First-principles data

With vdW-DF, we obtain for zirconium incorporated on the hafnium sublattice (Zr(Hf)) in HfTi2CN2 (space group No. 164) (substituted fraction x = 1/4) an electronic density of states near the Fermi level (within about 0.4 eV) of 0.332 states/eV per atom.
Calculations on chlorine incorporated on the oxygen sublattice (Cl(O)) (site 2 of 3) in Ir3RhO8 (space group No. 65) (substituted fraction x = 1/16) with GGA-PBEsol yield an electronic density of states near the Fermi level (within about 0.4 eV) of 0.493 states/eV per atom.
Calculations on gallium incorporated on the silicon sublattice (Ga(Si)) (5-fold site) in CoThSi3 (space group No. 107) (substituted fraction x = 1/15) with vdW-DF-cx yield an electronic density of states near the Fermi level (within about 0.4 eV) of 0.396 states/eV per atom.
Calculations on boron incorporated on the carbon sublattice (B(C)) (site 1 of 3) in SnSi4C3Ge2 (space group No. 8) (11.1% B doping) with GFN1-xTB (tight binding) yield an electronic density of states near the Fermi level (within about 0.4 eV) of 0.195 states/eV per atom.
With LAK, we obtain for Mo substituting for Ti in TiNbAlC (space group P-3m1) (1 in 8) an electronic density of states near the Fermi level (within about 0.4 eV) of 0.340 states/eV per atom.
Calculations on Ta2C (space group No. 162) with DFT-LDA yield an electronic density of states near the Fermi level (within about 0.4 eV) of 0.383 states/eV per atom.
With r²SCAN, we obtain for Sn2Pb3Ca2Sb (space group No. 115) an electronic density of states near the Fermi level (within about 0.4 eV) of 0.447 states/eV per atom.
Calculations on a neutral Mn vacancy in MnVO4 (space group Cmmm) (24-atom cell) with DFT-LDA yield an electronic density of states near the Fermi level (within about 0.4 eV) of 0.274 states/eV per atom, a near-EF spin polarization of 44.73 %, a total spin magnetic moment of the cell of 8.989 Bohr magnetons and a highest spin moment of any atom of 2.545 Bohr magnetons.
Calculations on A15 IrV3 with DFT-LDA yield an electronic density of states near the Fermi level (within about 0.4 eV) of 0.852 states/eV per atom.
Calculations on neutral hafnium on the rhenium site (Hf(Re)) (site 2 of 2) in Re2Hf (space group No. 194) (36-atom simulation cell) with r²SCAN yield an electronic density of states near the Fermi level (within about 0.4 eV) of 0.744 states/eV per atom.
With r²SCAN, we obtain for oxygen incorporated on the nitrogen sublattice (O(N)) (next to 2 Nb, 3 Ta and 1 Ti) in Nb2Ta2TiN5 (space group No. 12) (20% O doping) an electronic density of states near the Fermi level (within about 0.4 eV) of 0.328 states/eV per atom.
Calculations on a neutral molybdenum monovacancy (V(Mo)) in ReMoS2Te2 (space group No. 44) (24-atom simulation cell) with TPSS yield an electronic density of states near the Fermi level (within about 0.4 eV) of 0.434 states/eV per atom.
Calculations on Mo substituting for Nb in LuNbSe4 (space group P-6m2) (under -1% of biaxial strain in the (0001) plane, 1 in 4) with vdW-DF-cx (remark: doubtful) yield an electronic density of states near the Fermi level (within about 0.4 eV) of 0.731 states/eV per atom.
With optB88-vdW, we obtain for Nb2InScS4Se4 (space group No. 8) an electronic density of states near the Fermi level (within about 0.4 eV) of 0.265 states/eV per atom.
Calculations on aluminum incorporated on the magnesium sublattice (Al(Mg)) in Ni3Mg3As4 (space group No. 160) (substituted fraction x = 1/9) with GGA-PBE yield an electronic density of states near the Fermi level (within about 0.4 eV) of 0.442 states/eV per atom.
Calculations on a neutral Al-on-Pt antisite in fluorite-type PtAl2 (space group Fm-3m) (24-atom cell) with PW91 yield an electronic density of states near the Fermi level (within about 0.4 eV) of 0.365 states/eV per atom.